Calculated properties

crystal	method	remark	barrier height Φ<sub>Bn</sub> [eV]	barrier height Φ<sub>Bp</sub> [eV]
RuAl contact to SiGe (110)	r2SCAN with HSE06 band edges	this method failed its lab check	0.86	0.18
PtBi<sub>2</sub> contact to AlN (000-1)	r2SCAN with HSE06 band edges	this method failed its lab check	3.25	2.36
VB<sub>2</sub> contact to InAlAs<sub>2</sub> (001)	r2SCAN with HSE06 band edges	this method failed its lab check	0.40	0.96
I4/m Ti5Te4(100) on R-3m LaCuO2(11-20)	r2SCAN+rVV10 with HSE06 band edges	this method failed a lab check: a barrier's change between two metals on one substrate	1.01	2.81